crystal & symmetry & case & functional & remark & effective activation energy for V interstitial-mediated diffusion in the basal plane at 300 °C (formation + migration) [eV] \\
\hline
Al3V & I4/mmm & 0.2 at.% excess Al, D022 structure & PBEsol + dilute-defect thermodynamics & the same calculation in r2SCAN missed its lab check on diffusion in compounds; a lower path may exist & 7.09 \\